compound & case & theory & remark & result \\
\hline
the reaction Ru(CH2CHCHCH2)(CO)3* → Ru(CH2CHCHCH)(CO)3* + H* on Ru(0001) precovered with 1.9 CH2CHCHCH2 per nm² & 1.59 nm² cell & harmonic transition-state theory on optB88-vdW//rev-vdW-DF2 & the same calculation in rev-vdW-DF2 missed its lab check on clean surfaces' barriers; a ligand is bound by another atom than usual; may be too fast, as any rise to the separated fragments isn't counted & log10 of the forward rate constant in s⁻¹ (200 °C) 10.5; log10 of the forward rate constant in s⁻¹ (300 °C) 11.0; log10 of the forward rate constant in s⁻¹ (400 °C) 11.3 \\
reaction hfac* + O* → CF3C(O)CC(CF3)O* + OH* on Rh(100) & hfac: hexafluoroacetylacetonate & harmonic transition-state theory on RPBE//rev-vdW-DF2 & the barrier may be too low, as DFT didn't follow the whole path & log10 of the forward rate constant in s⁻¹ (200 °C, per site at unit coverages) 1.2; log10 of the forward rate constant in s⁻¹ (300 °C, per site at unit coverages) 3.2; log10 of the forward rate constant in s⁻¹ (400 °C, per site at unit coverages) 4.6; log10 of the backward rate constant in s⁻¹ (300 °C, per site at unit coverages) 0.4 \\
the reaction N2O* → N2* + O* on Mo(110) precovered with 1.7 C6H6 per nm² & 1.75 nm² cell & harmonic transition-state theory on rev-vdW-DF2 & this method missed its lab check on clean surfaces' barriers; an adsorbed state may be short-lived; it may split as it lands & log10 of the forward rate constant in s⁻¹ (200 °C) 12.9; log10 of the forward rate constant in s⁻¹ (300 °C) 13.0; log10 of the forward rate constant in s⁻¹ (400 °C) 13.0 \\
decomposition of surface-bound CHCHCHCHCCH2C to surface-bound CHCCHCHCCH2C and hydrogen adatom on Ir(100) & - & harmonic transition-state theory on RPBE//rev-vdW-DF2 & - & log10 of the forward rate constant in s⁻¹ (200 °C) 12.1; log10 of the forward rate constant in s⁻¹ (300 °C) 12.2; log10 of the forward rate constant in s⁻¹ (400 °C) 12.3; log10 of the backward rate constant in s⁻¹ (300 °C, per site at unit coverages) 5.8 \\